## α-quartz SiO2 in P3221, No. 154, (C_Si–N_O) defect complex, charge 0, spin 1/2, about C1 symmetry, nucleus: Si with 3 O at 1.61 to 1.62 Å and 1 N at 1.74 Å, 1.74 Å from the atom with the most spin
HSE06 results
remark: the isotropic part lacks core polarization
isotropic ²⁹Si hyperfine coupling a: 40.2 MHz
axial ²⁹Si hyperfine coupling b (A∥ = a + 2b): -0.98 MHz

## non-crystalline In-Zn oxide of metal composition In:Zn = 1:1, O atom (bonded to 2 In and 2 Zn; to 3 In and 1 Zn without the defect; 2.35 Å from the defect) at an O vacancy holding two H (charge +2; as one H on metal and a hydroxyl; the missing O was bonded to 2 In and 1 Zn; nearest metals Zn at 1.9 Å, In at 2.0 Å, In at 2.3 Å, In at 3.2 Å and In at 3.4 Å)
r²SCAN results
remark: not checked against measurements; a learned potential made the glass; without the cell's charged background, about 0.2 eV higher per unit of positive charge; with the core hole its sign may differ
initial-state O 1s binding-energy shift (relative to its element's mean in the defect-free film): 0.06 eV
initial-state O 1s binding-energy shift (relative to the same atom without the defect): 0.09 eV

## reaction Ir(EtCp)(cod)* + O* → Ir(cod)* + cyclo[C(CH2CH3)(O)CHCHCHCH]* on Ir(111) precovered with 5.0 O per nm², 1.61 nm² cell, cod: 1,5-cyclooctadiene
rev-vdW-DF2 results
remark: this method missed its lab check on clean surfaces' barriers; only an estimate, as no saddle converged; DFT didn't follow the whole path
activation barrier from the separately adsorbed reactants: 1.97 eV

## gas-phase dissociation GaCl(NMe2) → Ga(NMe2) + Cl
r²SCAN-D4//ωB97X-D3(BJ) results
remark: not checked against measurements
bond dissociation energy at 0 K: 2.66 eV

## RhCl(PF3)2* + AlI2* → Rh(PF3)2* + AlClI2* step on the (110) surface of RhAl with mixed Al/Rh termination
optB88-vdW//rev-vdW-DF2 results
remark: the same calculation in rev-vdW-DF2 missed its lab check; a pose with a barely broken bond is lower; only an estimate, as no saddle converged; the top lies below the separated reactants or products
activation barrier from the separately adsorbed reactants: -0.41 eV

## reaction Rh(EtCp)(chd)* → Rh(chd)* + (EtCp)* on Rh(111), chd: 1,3-cyclohexadiene
harmonic transition-state theory on rev-vdW-DF2 results
remark: this method missed its lab check on barriers; the path may rise further; only an estimate, as no saddle converged
log10 of the forward rate constant in s⁻¹ (200 °C): 9.2
log10 of the forward rate constant in s⁻¹ (300 °C): 9.7
log10 of the forward rate constant in s⁻¹ (400 °C): 10.1
log10 of the backward rate constant in s⁻¹ (300 °C, per site at unit coverages): -8.3
log10 of the reaction probability per collision from the gas (300 °C): 0.0

## an isolated pair of neutral Rb atoms, lowest electronic state found, head-on collision, by centre-of-mass energy
scalar-relativistic Hartree-Fock results
remark: not checked against measurements
distance of closest approach (at 1000 eV): 0.631 Å
distance of closest approach (at 3000 eV): 0.4476 Å

## Ga2O3 with an amorphous structure, Ga atom (bonded to 4 O; 3.10 Å from the defect) at an O vacancy holding two H (charge +2; as one H on metal and a hydroxyl; the missing O was bonded to 3 Ga; nearest metals Ga at 1.8 Å, Ga at 1.8 Å, Ga at 2.6 Å, Ga at 3.1 Å and Ga at 3.5 Å)
HSE06 on r²SCAN geometries results
remark: such values missed their lab check; a learned potential made the glass
quadrupole coupling C_Q of ⁷¹Ga: -13.7 MHz

## reaction Ru(CH2CHCH2)2(cod)(g) + 14 NH3(g) → Ru(s) + 14 HCN(g) + 25 H2(g), cod: 1,5-cyclooctadiene
ωB97M-V with measured sublimation enthalpies results
remark: this method missed its lab check
reaction enthalpy at 298 K: 25.09 eV

## the gas-phase reaction AlH2(SiH3) → AlH2 + SiH3
PBE0-D3(BJ) results
remark: not checked against measurements
bond dissociation enthalpy at 298 K: 281.4 kJ/mol
reaction entropy at 298 K and 1 bar: 128 J/(mol K)

## In-Ga-Zn oxide (amorphous, 1:3:6 metal atomic ratio), O atom (bonded to 1 Ga and 3 Zn; 3.59 Å from the defect) at an O vacancy (charge 0; the missing O was bonded to 1 In and 2 Zn; nearest metals Zn at 1.6 Å, Zn at 1.7 Å, In at 1.9 Å, Zn at 3.0 Å and Zn at 3.0 Å)
r²SCAN results
remark: such values missed their lab check; a learned potential made the glass
quadrupole coupling C_Q of ¹⁷O: -2.02 MHz
field-gradient asymmetry η: 0.71

## step NH3* + O* → NH2* + OH* on the Si-terminated (112) facet of the tetragonal phase of MoSi2
harmonic transition-state theory on RPBE//rev-vdW-DF2 results
remark: the surface itself rearranges; the barrier may be too low, as DFT didn't follow the whole path
log10 of the backward rate constant in s⁻¹ (300 °C, per site at unit coverages): 2.8

## amorphous Ta2O5 with 4.7 OH/nm², reaction OH* + EtOH → OEt* + H2O (EtOH = ethanol), A = 1.27 nm², P = 10 Pa
transition-state theory on r²SCAN+rVV10 results
remark: not checked against measurements; one patch of a glass that a learned potential made; the slab has a lower form
Arrhenius activation energy of desorption of the gaseous product (250 °C): 0.52 eV
log10 of the prefactor of desorption of the gaseous product in s⁻¹ (250 °C): 15.7
log10 of the rate constant of desorption of the gaseous product in s⁻¹ (250 °C): 10.7

## the aqueous equilibrium [Cu(H2O)4]⁺ + C3H6NO2⁻ ⇌ [Cu(C3H6NO2)(H2O)] + 3 H2O, ligand, in any protonation state: β-alaninate
PBE0-D3(BJ)/SMD//B3LYP-D4 with no outer waters results
remark: the same calculation in ωB97M-V/SMD missed its lab check; the method's mean absolute error on like measurements is 8.8 log units
log10 of the binding constant at 25 °C: 12.4

## Si(100)-(2×1)-H phase with all dimers doubly occupied as H–Si–Si–H, band of the Mo-Cl stretch of Cl bonded to Mo (mixed with the motion of the slab's own bonds; one mode per cell) at the reacting site after the step Si-H* + MoCl5 → Si-MoCl4* + HCl, supercell cross-section 1.2 nm²
PBEsol results
remark: the product may have lower forms
mean length of the stretching bonds: 2.285 Å

## amorphous Al2O3 with 7.2 OH per nm², reaction O-H* + Mo(NtBu)2(NMe2)2 → O-Mo(NtBu)2(NMe2)* + HNMe2 (Mo(NtBu)2(NMe2)2 = bis(tert-butylimido)bis(dimethylamido)molybdenum) at a full inhibitor layer of bis(dimethylamino)dimethylsilane (bound by SiMe2(NMe2)2 + H* → SiC4H12N* + C2H7N; 1.8 per nm²), less one molecule per cell,, 1.11 nm² cell, gas at 10 Pa
transition-state theory on r²SCAN+rVV10 results
remark: not checked against measurements; from a constrained structure, not a true saddle; one patch of a glass that a learned potential made; the slab has a lower form; the top may be a constrained point on the way into the layer; with estimated vibrations
log10 of the reverse rate constant in s⁻¹ (250 °C): 7.3
log10 of the reaction probability per collision (250 °C): -3.3

## amorphous HfO2 with 6.7 OH/nm², reaction [C5H7O2]* + HfCp(NMe2)3 → NMe2* + [C5H7O2]Hf(C5H5)(NMe2)2* (HfCp(NMe2)3 = (cyclopentadienyl)tris(dimethylamido)hafnium) at a full inhibitor layer of acetylacetone (enol) (bound by Hacac + OH* → C5H7O2* + H2O; 3.3 per nm²), less one molecule per cell,, A = 1.19 nm², P = 10 Pa
transition-state theory on HSE06-D3(BJ)//r²SCAN+rVV10 results
remark: not checked against measurements; a higher saddle may lie on the way; from a constrained structure, not a true saddle; one patch of a glass that a learned potential made; with estimated vibrations
log10 of the rate constant of the reaction from the adsorbed state in s⁻¹ (250 °C): -14.9

## an O vacancy near the interface of amorphous SiO2 on amorphous InGaZnO4 (model 2), 5.4 Å into the amorphous SiO2 from interface 1, total charge 0, reaction: Si-Si + a free H atom → Si• + H-Si, or a bridge of H
RPBE results
remark: one path at one site in one model; a doubtful saddle; no saddle lies above both ends; not checked against measurements
energy of the transition state relative to the neutral site alone and a free H atom: 0.38 eV

## gas-phase dissociative ionization e⁻ + GeMeCl3 → GeCl3⁺ + CH3 + 2 e⁻
B2GP-PLYP-D3(BJ)//ωB97X-D3(BJ) results
remark: not checked against measurements
thermochemical threshold energy at 0 K: 11.79 eV

## one rhenium atom on an unsupported, defect-free monolayer of 1T-TiS2
HSE06+rVV10 on r²SCAN+rVV10 geometries results
remark: not checked against measurements
barrier to pass through the sheet from its deepest site: 1.61 eV

## amorphous Si36O75H6 cell representing SiO2 with one OH per six silicon atoms, reaction Si-OH + HCl → Si-Cl + H2O of one molecule with one Si-OH bond, for a representative 1.62 Å bond between the Si under attack (bound to 4 O) and the leaving-group O (bound to 1 H and 1 Si, bond angle 122°)
r²SCAN on r²SCAN+rVV10 geometries results
remark: barely checked against measurements; the glass is a bond-switching model; probably about 0.2 eV too low, to judge by coupled cluster on molecules; leaves out any barrier to the bond's final parting
transition-state energy (relative to the free gas and the empty glass): 1.26 eV
activation barrier (from the molecule's lowest state beside the bond): 1.38 eV

## zinc-blende InP in F-43m, interstitial Fe
HSE06 results
remark: a lower state may be missing; this method missed its lab check on levels
zero phonon line (electron capture at charge +2): 0.78 eV
relaxation energy (electron capture at charge +2): 0.18 eV
mean phonon energy (electron capture at charge +2): 27 meV
lower bound on the Huang Rhys factor (electron capture at charge +2): 6.7
classical barrier to nonradiative capture (electron capture at charge +2): 0.49 eV
emission peak if radiative (electron capture at charge +2): 0.60 eV

## a vacancy of S in free-standing monolayer 1T-ZrS2
HSE06 results
remark: such sites, shapes and spins missed their lab check
net spin moment (charge +2): 0.0 μB

## near-interface Ge dangling bond with three Ge back-bonds at GeO2/Ge(001), 0.9 Å into the Ge from interface 1, total charge 0, reaction: Ge-H + H2O → Ge-OH + H2
HSE06 + transition-state theory with a kT/h prefactor results
remark: one path at one site in one model; not checked against measurements
log10 of the zero-point-corrected forward rate per second (at 125 °C): -7.6
log10 of the zero-point-corrected forward rate per second (at 400 °C): 1.0